Simulation summary

At the PBEsol level, Ru substituting for Sn in rutile SnO2 (P42/mnm) (1 in 8) shows a net spin moment of the cell of 2 μB and a largest spin moment on one atom of 1.202 μB.

At the r²SCAN+rVV10 level, a Mo substitutional on Cu in delafossite YCuO₂ (R3̄m) (1 in 13) shows a net spin moment of the cell of 5 μB and a largest spin moment on one atom of 2.463 μB.

According to PBEsol, a Si substitutional on Al in intermetallic CePd₂Al₃ (P6/mmm) (11.1% Si) (remark: doubtful) has a net spin moment of the cell of 1.112 μB.

At the PBEsol level, Zn substituting for Al (site 3 of 3) in Al3B3As4Sb2 (P3m1) (16.7% Zn) (remark: doubtful) shows a net spin moment of the cell of 0.100 μB and a largest spin moment on one atom of 0.029 μB.

At the EV93 level, a Zn substitutional on Li (site 1 of 2) in hexagonal lithium peroxide (P6₃/mmc) (1 in 36) shows a net spin moment of the cell of 0.997 μB and a largest spin moment on one atom of 0.067 μB.

At the r²SCAN+D3(BJ)-ATM level, Bi substituting for S (site 2 of 6) in Hg2Zn5S6Te (R3m) (1 in 18) (remark: doubtful) shows a net spin moment of the cell of 0.472 μB and a largest spin moment on one atom of 0.124 μB.

According to r²SCAN+rVV10, Fe substituting for Mg in Mg3N2 (Ia-3) (1 in 24) has a net spin moment of the cell of 4 μB and a largest spin moment on one atom of 3.165 μB.

At the r2SCAN level, a neutral O vacancy (site 1 of 2) in SrCaCr₂O₈ (strontium calcium chromium oxide) (I4̄m2) (36-atom cell) shows a net spin moment of the cell of 2 μB and a largest spin moment on one atom of 0.894 μB.

At the r2SCAN level, an I substitutional on Se in a sheet of VSe₂ (vanadium diselenide) (12.5% I) (remark: doubtful) shows a net spin moment of the cell of 4.99 μB and a largest spin moment on one atom of 1.423 μB.

At the r2SCAN level, a K substitutional on Ca in ilmenite-type calcium tin oxide (1 in 6) shows a net spin moment of the cell of 1 μB and a largest spin moment on one atom of 0.215 μB.

According to DD-r²SCANH, a neutral As vacancy (site 1 of 2) in Al₅As₄Sb (Imm2) (30-atom cell) (remark: doubtful) has a net spin moment of the cell of 0.500 μB and a largest spin moment on one atom of 0.048 μB.

According to r²SCAN+D3(BJ)-ATM, a neutral Cl interstitial in VH4O2Cl2 (C2/m) (45-atom cell) (remark: not the ground state) has a net spin moment of the cell of 14 μB and a largest spin moment on one atom of 2.274 μB.

At the r²SCAN+D3(BJ) level, Al substituting for Cu in CuCNS (P63mc) (1 in 18) shows a net spin moment of the cell of 2 μB and a largest spin moment on one atom of 0.067 μB.

According to TM, a W substitutional on vanadium in Cs₂AgVS₄ (cesium silver vanadium sulfide) (Fddd) (1 in 4) has a net spin moment of the cell of 1 μB and a largest spin moment on one atom of 0.317 μB.

According to PBEsol+SOC, a Ta substitutional on In in wurtzite indium(III) arsenide (1 in 18) (remark: doubtful: the moment doesn't fit the electron count, so bands are partly filled on this k-mesh) has a net spin moment of the cell of 1.681 μB, a largest spin moment on one atom of 0.812 μB and a largest orbital moment on one atom, in size of 0.181 μB.

According to LDA, a Sc substitutional on Ag in AgBC₄N₄ (silver tetracyanoborate) (P4̄3m) (1 in 4) has a net spin moment of the cell of 2 μB and a largest spin moment on one atom of 0.767 μB.

According to LDA, a Cl substitutional on S (site 1 of 3) in Ba₂TeS₄ (P2₁/m) (1 in 16) (remark: doubtful: the moment doesn't fit the electron count, so bands are partly filled on this k-mesh) has a net spin moment of the cell of 0.756 μB and a largest spin moment on one atom of 0.100 μB.

According to r2SCAN, P substituting for S (site 2 of 2) in ScBi3S6 (R-3) (1 in 24) has a net spin moment of the cell of 1 μB and a largest spin moment on one atom of 0.427 μB.

At the r2SCAN level, a Ti substitutional on Sc (14-fold site) in intermetallic Mg₄Sc₃Ag (P4/mmm) (1 in 12) (remark: doubtful) shows a net spin moment of the cell of 1.38 μB and a largest spin moment on one atom of 1.623 μB.

According to SCAN+rVV10, Pd substituting for Cu (site 1 of 2) in kesterite Cu2ZnGeS4 (I-4) (1 in 8) (remark: doubtful) has a net spin moment of the cell of 0.407 μB and a largest spin moment on one atom of 0.199 μB.

At the r²SCAN+D3(BJ)-ATM level, N substituting for O (site 2 of 3) in ZnTa2O6 (Imm2) (1 in 24) shows a net spin moment of the cell of 1 μB and a largest spin moment on one atom of 0.658 μB.

At the optPBE-vdW level, a Co substitutional on Ta in TaTe₄ (tantalum tetratelluride) (Cccm) (1 in 8) shows a net spin moment of the cell of 2.001 μB and a largest spin moment on one atom of 1.473 μB.

According to PBEsol, Na substituting for Ca in CaLa2HfO6 (P21/c) (1 in 4) has a net spin moment of the cell of 0.967 μB and a largest spin moment on one atom of 0.064 μB.

At the HSE06 level, an O substitutional on F in PrSF (P4/nmm) (25% O) (remark: doubtful) shows a net spin moment of the cell of 7.519 μB and a largest spin moment on one atom of 1.883 μB.

At the PBEsol level, Ru substituting for Ni in L10 NiPt (P4/mmm) (1 in 16) (remark: doubtful) shows a net spin moment of the cell of 13.77 μB.

According to optB86b-vdW+U, a K substitutional on Sr in Sr₂ZrMnO₆ (strontium zirconium manganese oxide) (Fm3̄m) (1 in 8) (remark: not the ground state; doubtful: the moment doesn't fit the electron count, so bands are partly filled on this k-mesh) has a net spin moment of the cell of 12.29 μB and a largest spin moment on one atom of 2.938 μB.

According to HSE12, a Mg substitutional on Li in K₅LiSb₂ (potassium lithium antimonide) (R3̄m) (1 in 4) (remark: doubtful) has a net spin moment of the cell of 1 μB.

At the LMBJ level, a Hf substitutional on vanadium in Ag₂VPO₆ (C2/m) (1 in 4) shows a net spin moment of the cell of 1 μB and a largest spin moment on one atom of 0.386 μB.

According to PBEsol, Cu substituting for Bi in Bi4Si3O12 (I-43d) (1 in 8) has a net spin moment of the cell of 2 μB and a largest spin moment on one atom of 0.799 μB.

According to HSE06, Sr substituting for Y in orthorhombic LaYO3 (Pnma) (1 in 8) has a net spin moment of the cell of 1 μB.

At the LMBJ level, a P substitutional on O in Ba₂SrSeO₆ (Fm3̄m) (1 in 24) shows a net spin moment of the cell of 1 μB and a largest spin moment on one atom of 0.401 μB.

According to TASK, a neutral Al vacancy (site 3 of 3) in YSc₃Al₃N₇ (yttrium scandium aluminum nitride) (Cm) (42-atom cell) (remark: doubtful: the moment doesn't fit the electron count, so bands are partly filled on this k-mesh) has a net spin moment of the cell of 2.007 μB and a largest spin moment on one atom of 0.530 μB.